{"compound": "Sc4InN5", "space_group": "R-3m", "method": "rSCAN", "directional harmonic mean hole mass ⟨1/mh*⟩⁻¹ [m_e]": 0.398}
{"compound": "cubic BaTiO3", "space_group": "Pm-3m", "system": "+1% uniaxial strain along [001]", "method": "rigid-ion Morse (force field)", "E(ε) − E(0) [meV atom⁻¹]": 0.512, "stress along the uniaxial loading direction (positive for tension) [GPa]": 1.270}
{"compound": "Ti9Nb", "space_group": "P-6m2", "system": "under 20 GPa", "method": "CHGNet 0.3.0 (machine-learned potential)", "average volume per atom [Å^3/atom]": 14.8}
{"compound": "Co6PtPd", "space_group": "P4/mmm", "system": "lattice fixed to that of Co6PtNi", "method": "LDA", "density of states N(E) averaged over approximately EF ± 0.2 eV [states/eV per atom]": 1.223, "spin polarization near EF [%]": -52.07, "maximum atom-resolved spin moment [μ_B]": 1.669}
{"compound": "MoVS2Se2", "space_group": "P3m1", "system": "(0001)-plane biaxial strain: -1.2%", "method": "PBE+D3(BJ)", "out-of-plane strain ε⊥ for the (0001) orientation [%]": 0.527}
{"compound": "MgZnSe2", "space_group": "P4/mmm", "method": "PET-OMAD-S (machine-learned potential)", "Hill-averaged shear modulus GH [GPa]": 39.26, "Hill-averaged Young's modulus [GPa]": 99.22, "C11 [GPa]": 122.0, "C12 [GPa]": 47.32, "C13 [GPa]": 40.34, "C33 [GPa]": 129.2}
{"compound": "PtNiGeSi", "space_group": "Pm", "system": "at 10 GPa", "method": "optB88-vdW", "density of states N(E) averaged over approximately EF ± 0.2 eV [states/eV per atom]": 0.346}
{"compound": "Ge3Si3N8", "space_group": "R3", "system": "lattice fixed to that of Hf3Si3N8", "method": "HSE06@PBE", "calculated Eg^dir [eV]": 1.759}
{"compound": "GeSi3", "space_group": "Cm", "system": "-1% [001] uniaxial strain", "method": "PBE", "calculated electronic band gap [eV]": 0.33}
{"compound": "YScAlN3", "space_group": "P3m1", "method": "PET-MAD-S 1.6 (machine-learned potential)", "formation energy per atom [eV/atom]": -1.74}
{"compound": "face-centered cubic Ru", "expt.": "Ru (A3, P63/mmc): Debye temperature 580 K; Ru (P63/mmc): longitudinal speed of sound 6728 m/s (polycrystal, 293 K); Ru (hcp, P63/mmc): Poisson's ratio 0.251, transverse speed of sound 3740 m/s", "method": "optB86b-vdW", "C44 [GPa]": 250.2, "Poisson's ratio (Hill)": 0.258, "longitudinal wave speed cL in a polycrystal [km/s]": 6.846, "transverse sound velocity vt of the polycrystalline aggregate [km/s]": 3.911, "Debye temperature derived from elastic moduli [K]": 542.6}
{"compound": "Sn2PtS4Se2", "system": "ultrathin sheet", "method": "PBEsol", "electron affinity χ [eV]": 4.78}